First-principles data

HfTaAs2 (P-6m2), (11-21) surface
functional: r2SCAN+rVV10
E_surf: 2.02 J/m^2

VNb₂O₄ (Pnnm), (010)-oriented surface
functional: r2SCAN+U
E_surf: 1.44 J/m^2

LaGeSbO₆ (P312), (101̄1)-oriented surface
functional: r2SCAN
E_surf: 1.08 J/m^2

ZnIr₅NiLi₃ (P1), (101)-oriented surface
functional: r2SCAN
E_surf: 1.67 J/m^2